Computed values

Task: estimate the PBEsol on r2SCAN geometries result for Ir migration by the interstitial mechanism in Pd2Si (space group P-62m) (remark: not checked against measurements; the whole cell distorts, so it may depend on the cell's size).
Answer: migration barrier (within the (001) plane) 2.39 eV, migration barrier (in all three dimensions) 3.12 eV, solution energy at the highest saddle (against bulk Ir) 3.29 eV and migration barrier as a true interstitial, never resting on a host atom's site 2.88 eV

Task: estimate the RPBE on r2SCAN geometries result for vacancy-mediated Ru diffusion in tetragonal NbAl3 (niobium trialuminide) (space group I4/mmm, tetragonal) (initial configuration Ru on Al site plus V(Al), ground-state pair has Ru shifted to the Nb site) (remark: not checked against measurements; a lower resting form in this method isn't counted; activation energies built on it missed their lab check).
Answer: migration barrier (within the (001) plane) 0.97 eV, upper bound on the migration barrier (in all three dimensions) 1.47 eV and top of the highest hop in which the guest moves (above the lowest guest-vacancy pair) 0.97 eV

Task: estimate the RPBE result for diffusion of the substitutional Co–V_Rh complex along the [1-10]-axis Σ3 (111) symmetric tilt grain boundary of RhAl (CsCl type) (remark: not checked against measurements; a path might leave an antisite behind; may depend on the cell's width).
Answer: migration barrier (along [1-10]) 2.25 eV, migration barrier (along [11-2]) 2.25 eV, migration barrier in the easiest direction minus the bulk's -0.99 eV and migration barrier in the easiest direction minus the bulk's, plus the segregation energy -1.15 eV

Q: What does r2SCAN give for Ti_i diffusion in AlAs (aluminium arsenide) (path: the lowest for long-range travel, charge +1) (remark: not checked against measurements)?
A: The migration barrier is 1.96 eV, the migration volume (positive if pressure raises the barrier) is 11.9 Å³, the slope of the migration barrier with tensile biaxial strain in the (001) plane is -59 meV/%, the slope of the migration barrier with tensile strain under uniaxial stress along [110] (minimum over orientations) is -45 meV/% and the slope of the migration barrier with tensile strain under uniaxial stress along [110] (maximum over orientations) is -13 meV/%.